DFT results

We ran transition-state theory on rev-vdW-DF2//r2SCAN+rVV10 on the reaction OH* + OctPO3H2 → C8H18O3P* + H2O (with further changes of bonds; OctPO3H2 = octylphosphonic acid) on amorphous HfO2 surface bearing 6.7 OH groups per nm² (at a gas pressure of 10 Pa, in a 2.39 nm² simulation cell) (remark: this method missed its lab check on sticking probabilities; a lower path may exist; no saddle was found; one patch of a glass that a learned potential made; with estimated vibrations) and found that its log10 γ (γ = reaction probability per collision) at 250 °C is 0.0.
When the reaction WF5* + H2 → WHF4* + HF on TiN(111) whose next N layer is entirely O, with one O in three carrying H, and with the surface product of O-H* + WF6 → O-WF5* + HF (lateral cell area: 0.93 nm²) is calculated with r2SCAN+rVV10 (remark: not checked against measurements), the barrier height measured from the adsorbed state is 1.77 eV, the ETS relative to the separated reactants is 1.67 eV, the ΔE_rxn (separated reactants → adsorbed products) is 1.15 eV, the reaction energy from the separated reactants to the separated products is 1.29 eV and the ΔE_des (gaseous product) is 0.14 eV.
When the reaction [C5H7O2]* + Ru(tmm)(CO)3 → [C5H7O2]Ru(tmm)(CO)2* + CO (Ru(tmm)(CO)3 = tricarbonyl(trimethylenemethane)ruthenium) at a full inhibitor layer of acetylacetone (enol) (bound by Hacac → C5H7O2* + ½ H2; 2.7 per nm²) on bare (110) face of tungsten (at a gas pressure of 10 Pa, in a 1.48 nm² simulation cell) is calculated with transition-state theory on optB88-vdW//r2SCAN+rVV10 (remark: not checked against measurements; a higher saddle may lie on the way; from a constrained structure, not a true saddle; the product can fall back, so it assumes a further step that takes 1 s; the top may be a constrained point on the way into the layer; with estimated vibrations), the log10(net TOF / s⁻¹) at 150 °C, without competing reactions is -27.8, the log10(net TOF / s⁻¹) at 250 °C, without competing reactions is -23.1 and the log10(net TOF / s⁻¹) at 350 °C, without competing reactions is -19.9.
We ran transition-state theory on optB88-vdW//r2SCAN+rVV10 on the reaction [C6H12BO2]* + MoCl5 → Cl* + [C6H12BO2]MoCl4* at a full inhibitor layer of pinacolborane (bound by HBpin → BC6H12O2* + ½ H2; 2.6 per nm²) on bare (110) face of molybdenum (at a gas pressure of 10 Pa, in a 1.54 nm² simulation cell) (remark: not checked against measurements; each molecule is taken to wait as the bound ion; from a constrained structure, not a true saddle; the adsorbed precursor is ionized, so this holds only at about one per cell; the top is only an upper limit; the top may be a constrained point on the way into the layer; with estimated vibrations) and found that its log10(net TOF / s⁻¹) at 250 °C, without competing reactions is -1.5, its log10(net TOF / s⁻¹) at 400 °C, without competing reactions is 1.5 and its log10(net TOF / s⁻¹) at 550 °C, without competing reactions is 0.8.
When RuO4 adsorbed on a full inhibitor layer of octylphosphonic acid (bound by OctPO3H2 → PC8H18O3* + ½ H2; 5.7 per nm²), less one molecule per cell, on bare (0001) face of ruthenium (at a gas pressure of 10 Pa, in a 1.57 nm² simulation cell) is calculated with transition-state theory on rev-vdW-DF2//r2SCAN+rVV10 (remark: not checked against measurements; the adsorbed precursor is ionized, so this holds only at about one per cell; the reference layer relaxed to a lower form; with estimated vibrations), the log10(θ) at adsorption-desorption equilibrium for the intact molecule, 250 °C, reactions ignored is -0.4.
When the reaction O-H* + LaCp3 → O-La(C5H5)2* + CpH (LaCp3 = tris(cyclopentadienyl)lanthanum) at a full inhibitor layer of (dimethylamino)trimethylsilane (bound by SiMe3(NMe2) + H* → SiC3H9* + C2H7N; 2.8 per nm²), less one molecule per cell, on amorphous SiO2 surface bearing 4.1 OH groups per nm² (at a gas pressure of 10 Pa, in a 1.45 nm² simulation cell) is calculated with transition-state theory on ωB97M-V//r2SCAN+rVV10 (remark: not checked against measurements; one patch of a glass that a learned potential made; the slab has a lower form; with estimated vibrations), the Arrhenius activation energy of the reaction from the adsorbed state at 250 °C is 0.76 eV, the decadic logarithm of the rate coefficient in s⁻¹ for reaction out of the adsorbed state at 250 °C is 4.1, the log10(k_−1/s⁻¹) for the reverse step at 250 °C is 6.5 and the log10 γ (γ = reaction probability per collision) at 250 °C is -2.9.
We ran transition-state theory on ωB97M-V//r2SCAN+rVV10 on the reaction acetone → acetone* (bound by its C and its O, with one of the surface's OH pulled off it and onto the C in the product's settled form) on amorphous Al2O3 surface bearing 7.2 OH groups per nm² (at a gas pressure of 10 Pa, in a 1.11 nm² simulation cell) (remark: r2SCAN+rVV10 missed its lab check on sticking probabilities; a lower path may exist; one patch of a glass that a learned potential made; the slab has a lower form) and found that its log10(k_−1/s⁻¹) for the reverse step at 250 °C is 5.6.
When bis(ethylcyclopentadienyl)ruthenium adsorbed on a full inhibitor layer of (dimethylamino)trimethylsilane (bound by SiMe3(NMe2) + H* → SiC3H9* + C2H7N; 3.3 per nm²), less one molecule per cell, on Si0.5Ge0.5(100), with OH on each dimer's Si and H on its Ge, on alternate sides of the row (1.22 nm² cell, gas at 10 Pa) is calculated with transition-state theory on r2SCAN+rVV10 (remark: not checked against measurements; one random arrangement of the alloy; with estimated vibrations), the log10(θ) at adsorption-desorption equilibrium for the intact molecule, 250 °C, reactions ignored is -6.3.
When the initial uptake of RuO4 with no inhibitor on Si(110) capped with one H on every top Si atom, compared with amorphous SiO2 at 4.1 OH per nm² (precursor pressure at the surface 10 Pa) is calculated with transition-state theory on HSE06-D3(BJ)//r2SCAN+rVV10 (no better than guessing on published processes) (remark: r2SCAN+rVV10 missed its lab check on sticking probabilities; first steps on ideal surfaces, not a film's selectivity; one patch of a glass that a learned potential made; the limits are for a further step that takes 1 s or no time; the slab has a lower form; this approach missed its lab check on selectivity; uptake on H-terminated Si(110) may be too low), the lower bound on log10[r(H:Si(110))/r(SiO2)] at 150 °C is 12.0, the lower bound on log10[r(H:Si(110))/r(SiO2)] at 250 °C is 10.0, the lower bound on log10[r(H:Si(110))/r(SiO2)] at 350 °C is 8.6, the upper limit of log10 of the uptake rate on H-terminated Si(110) over that on SiO2 at 150 °C is 23.7, the upper limit of log10 of the uptake rate on H-terminated Si(110) over that on SiO2 at 250 °C is 21.7 and the upper limit of log10 of the uptake rate on H-terminated Si(110) over that on SiO2 at 350 °C is 20.3.
When tetrakis(dimethylamido)hafnium adsorbed on a full inhibitor layer of butylphosphonic acid (bound by BuPO3H2 → PC4H10O3* + ½ H2; 5.4 per nm²), less one molecule per cell, on bare (0001) face of cobalt (at a gas pressure of 10 Pa, in a 1.47 nm² simulation cell) is calculated with transition-state theory on r2SCAN+rVV10 (remark: not checked against measurements; with estimated vibrations), the log10(θ) at adsorption-desorption equilibrium for the intact molecule, 250 °C, reactions ignored is -10.2.
We ran optB88-vdW//r2SCAN+rVV10 on the reaction RuO4 → RuO4* (between the inhibitors) at a full inhibitor layer of thiophene (bound by thiophene → C4H3S* + ½ H2; 4.7 per nm²) on bare (111) face of copper (lateral cell area: 1.48 nm²) (remark: not checked against measurements; the inhibitors move aside, over an unknown barrier; the top may be a constrained point on the way into the layer) and found that its ETS relative to the separated reactants is -0.41 eV.
When the reaction Ru(chd)(CO)2* + H2 → Ru(chd)(CO)2(H2) (which leaves the surface) on hydroxylated monoclinic ZrO2(-111), with 4.5 bridging OH per nm², carrying the product of Ru(chd)(CO)3 → Ru(chd)(CO)2* + CO (lateral cell area: 1.33 nm²) is calculated with r2SCAN+rVV10 (remark: not checked against measurements), the barrier height measured from the adsorbed state is 0.77 eV, the ETS relative to the separated reactants is 0.65 eV, the ΔE_rxn (separated reactants → adsorbed products) is 0.19 eV, the reaction energy from the separated reactants to the separated products is 0.91 eV and the ΔE_des (gaseous product) is 0.72 eV.